Computed values

We ran ωB97M-V/SMD//B3LYP-D4 on the aqueous oxidation of the Si-H bond of SiH(SiH3)2-H (a cluster model of silicon) by H2O2 with NH3 (3 additional explicit water molecules, 1 M preassociated etchant, stepwise oxidation) (remark: this method missed its lab check) and found that its gas-phase electronic energy component of the Gibbs free energy of activation at 25 °C is 66.3 kJ mol⁻¹, its continuum solvation component of the Gibbs free energy barrier at 25 °C is -9.3 kJ mol⁻¹, its zero-point vibrational energy (ZPVE) contribution to the Gibbs energy of activation at 25 °C is 3.0 kJ mol⁻¹, its thermal enthalpy correction to ΔG‡ (excluding ZPE) at 25 °C is 0.4 kJ mol⁻¹ and its −TΔ‡S (25 °C) is 52.5 kJ mol⁻¹.

When the cleavage of the SiH(OH)-Si backbond by OH⁻ in water on an edge of the H-capped Si10 cage model of Si(100) (3 extra explicit H2O, [etchant] = 1 M, associative pathway) is calculated with ωB97M-V/SMD//B3LYP-D4 (remark: this method missed its lab check), the gas-phase electronic energy component of the Gibbs free energy of activation at 25 °C is 33.0 kJ mol⁻¹, the continuum solvation component of the Gibbs free energy barrier at 25 °C is 15.2 kJ mol⁻¹, the zero-point vibrational energy (ZPVE) contribution to the Gibbs energy of activation at 25 °C is 0.1 kJ mol⁻¹, the thermal enthalpy correction to ΔG‡ (excluding ZPE) at 25 °C is -5.1 kJ mol⁻¹ and the −TΔ‡S (25 °C) is 13.8 kJ mol⁻¹.

We ran ωB97M-V/SMD//B3LYP-D4 on aqueous In-As scission with HF as the etching species (In(OH)₂(H₂O)-AsH₂ cluster for InAs) (explicit solvation by 3 further H2O, 1 mol dm⁻³ etchant, mechanism in which the metal first coordinates the new ligand) (remark: this method missed its lab check; the metal has fewer neighbors than in many solids, so may react far more easily than its film; the metal may hold too few waters; ωB97M-V's barriers on metals are below measured ones) and found that its gas-phase electronic energy component of the Gibbs free energy of activation at 25 °C is 150.2 kJ mol⁻¹, its continuum solvation component of the Gibbs free energy barrier at 25 °C is -30.6 kJ mol⁻¹, its zero-point vibrational energy (ZPVE) contribution to the Gibbs energy of activation at 25 °C is -19.9 kJ mol⁻¹, its thermal enthalpy correction to ΔG‡ (excluding ZPE) at 25 °C is 0.8 kJ mol⁻¹ and its −TΔ‡S (25 °C) is -2.8 kJ mol⁻¹.

We ran ωB97M-V/SMD//B3LYP-D4 on the acid hydrolysis of the Si–Cl bond in SiH₂(SiH₃)–Cl (a cluster model of halogen-etched silicon) by H₃O⁺ in aqueous solution (3 extra explicit H2O, [etchant] = 1 M, associative pathway) (remark: this method missed its lab check; probably too high, as the hydronium must stay beside the bond) and found that its gas-phase electronic energy component of the Gibbs free energy of activation at 25 °C is 101.0 kJ mol⁻¹, its continuum solvation component of the Gibbs free energy barrier at 25 °C is -97.3 kJ mol⁻¹, its zero-point vibrational energy (ZPVE) contribution to the Gibbs energy of activation at 25 °C is 5.6 kJ mol⁻¹, its thermal enthalpy correction to ΔG‡ (excluding ZPE) at 25 °C is -5.5 kJ mol⁻¹ and its −TΔ‡S (25 °C) is 62.7 kJ mol⁻¹.

We ran ωB97M-V/SMD//B3LYP-D4 on neutral aqueous hydrolysis of Ga(OH)₂(H₂O)–PH₂ (a cluster mimicking GaP) at the Ga–P bond (no further explicit waters, etchant at 1 mol/L, hydrolysis) (remark: this method missed its lab check; the metal has fewer neighbors than in many solids, so may react far more easily than its film; the metal may hold too few waters; ωB97M-V's barriers on metals are below measured ones) and found that its gas-phase electronic energy component of the Gibbs free energy of activation at 25 °C is 40.2 kJ mol⁻¹, its continuum solvation component of the Gibbs free energy barrier at 25 °C is 24.6 kJ mol⁻¹, its zero-point vibrational energy (ZPVE) contribution to the Gibbs energy of activation at 25 °C is -4.3 kJ mol⁻¹, its thermal enthalpy correction to ΔG‡ (excluding ZPE) at 25 °C is -4.4 kJ mol⁻¹ and its −TΔ‡S (25 °C) is 31.3 kJ mol⁻¹.

When the Si-N bond-breaking step in wet etching of hydrogen-rich nitride or polysilazane by aqueous OH⁻ (cluster model SiH₃-NHSiH₃) (3 extra explicit H2O, [etchant] = 1 M, associative pathway) is calculated with ωB97M-V/SMD//B3LYP-D4 (remark: this method missed its lab check; ωB97M-V's Si-N barriers are far below those from measured etch rates), the gas-phase electronic energy component of the Gibbs free energy of activation at 25 °C is -81.2 kJ mol⁻¹, the continuum solvation component of the Gibbs free energy barrier at 25 °C is 60.5 kJ mol⁻¹, the zero-point vibrational energy (ZPVE) contribution to the Gibbs energy of activation at 25 °C is 10.6 kJ mol⁻¹, the thermal enthalpy correction to ΔG‡ (excluding ZPE) at 25 °C is -3.0 kJ mol⁻¹ and the −TΔ‡S (25 °C) is 56.0 kJ mol⁻¹.

When the aqueous cleavage of the B-N bond of B(NH2)(OH)-NHB(NH2)2 (a cluster model of boron nitride) by OH⁻ (3 further explicit waters, etchant at 1 mol/L, associative path) is calculated with ωB97M-V/SMD//B3LYP-D4 (remark: this method missed its lab check), the gas-phase electronic energy component of the Gibbs free energy of activation at 25 °C is 3.0 kJ mol⁻¹, the continuum solvation component of the Gibbs free energy barrier at 25 °C is 3.8 kJ mol⁻¹, the zero-point vibrational energy (ZPVE) contribution to the Gibbs energy of activation at 25 °C is 14.8 kJ mol⁻¹, the thermal enthalpy correction to ΔG‡ (excluding ZPE) at 25 °C is -6.1 kJ mol⁻¹ and the −TΔ‡S (25 °C) is 66.9 kJ mol⁻¹.

When the aqueous cleavage of the Si-H bond of Si(BH3⁻)(SiH3)(OH)-H (a cluster model of silicon with boron) by HF2⁻ (explicit solvation by 3 extra waters, 1 molar etchant, direct channel, not via an adduct) is calculated with ωB97M-V/SMD//B3LYP-D4 (remark: this method missed its lab check; continuum solvation is poor at so high a charge), the gas-phase electronic energy component of the Gibbs free energy of activation at 25 °C is 301.9 kJ mol⁻¹, the continuum solvation component of the Gibbs free energy barrier at 25 °C is -252.2 kJ mol⁻¹, the zero-point vibrational energy (ZPVE) contribution to the Gibbs energy of activation at 25 °C is -1.2 kJ mol⁻¹, the thermal enthalpy correction to ΔG‡ (excluding ZPE) at 25 °C is 3.8 kJ mol⁻¹ and the −TΔ‡S (25 °C) is 43.6 kJ mol⁻¹.